First-principles data

amorphous InGaZnO4, O atom (bonded to 2 In, 1 Ga and 1 Zn; 3.99 Å from the defect) at interstitial H (charge -1; as a hydroxyl; nearest metals Zn at 2.2 Å, Ga at 2.2 Å, Ga at 2.6 Å, Zn at 2.8 Å and In at 3.1 Å) by r²SCAN (remark: not checked against measurements; a learned potential made the glass; metals trap two of the electrons, and in HSE06 such forms are almost never as stable as charge +1; includes a lasting rearrangement of the glass; without the cell's charged background, about 0.2 eV higher per unit of positive charge; with the core hole its sign may differ) => initial-state O 1s binding-energy shift (relative to its element's mean in the defect-free film) 0.20 eV, initial-state O 1s binding-energy shift (relative to the same atom without the defect) -0.05 eV